First-principles data

Cu1 Mn2 S4 Sc1 in P4/mmm, No. 123, P = 8 GPa
functional: PBEsol
electronic DOS in a window of about ±0.2 eV centered on the Fermi energy: 0.581 states/eV per atom
DOS spin polarization near EF: 33.15 %
largest on-site spin moment: 0.989 μ_B